{"compound": "Mo(110)-(2×1) with 0.5 ML of O in threefold hollow sites", "system": "C atom (bonded to 3 H and Si; one of 3 alike) of intact adsorbed SiMe3Cl, surface concentration Γ = 0.89 nm⁻²", "method": "RPBE ΔSCF on r2SCAN+rVV10 geometries", "remark": "its lab check passed, but had no case like this; at best metastable, as a reacted form is lower; the hole is probably overscreened in this small cell", "C 1s binding energy (referenced to the Fermi level, calibrated to one measured line) [eV]": 284.48}
{"compound": "amorphous SiO2 with 4.1 OH groups/nm²", "system": "C atom (in a molecule with no bond to the surface; bonded to 3 H and Si; one of 3 alike) of intact adsorbed SiMe3(NMe2), surface concentration Γ = 0.69 nm⁻²", "method": "HSE06 ΔSCF on r2SCAN+rVV10 geometries", "remark": "its lab check passed, but had no case like this; one small patch, and a learned potential made the glass; the surface is metastable, as it has a lower form", "EB(C 1s) (adsorbate-free surface E_vac = 0, calibrated to one experimental line) [eV]": 289.45}